* MgIrCu2 intermetallic (P4/mmm, No. 123): RPA@r2SCAN E_form -0.1 eV/atom
* Zr3C2N (I4/mmm, No. 139): DFT-LDA E_form -1.4 eV/atom
* GaAl5PAs5 (P3m1): MS2 E_form -0.6 eV/atom
* NbTi3Si4 (Pm): optB88-vdW E_form -0.6 eV/atom
* VAgZn2 intermetallic (P4/mmm, No. 123): PET-OMAD-S (machine-learned potential) E_form 0.0 eV/atom
* Ti2RhPdGa2 intermetallic (P-6m2, No. 187): PET-OMAD-S (machine-learned potential) E_form -0.7 eV/atom
* MgPtSi (magnesium platinum silicide) (F-43m, No. 216): PET-OMAD-S (machine-learned potential) E_form -0.6 eV/atom
* Na2LaBiSe2S2 (P2/m): optB88-vdW E_form -1.4 eV/atom
* Li2BaBiP (lithium barium bismuth phosphide) (I4mm, No. 107): optB86b-vdW (remark: doubtful: it includes the strain energy of another functional's geometry) E_form -0.8 eV/atom
* AgSbSn (I4mm, No. 107): DFT-LDA E_form 0.1 eV/atom
* Pb5Se4Te (C2/m, No. 12): DFT (PBEsol) E_form -0.5 eV/atom
* Pb3GeSn2S2Se4 (Amm2, No. 38): DFT (PBEsol) E_form -0.4 eV/atom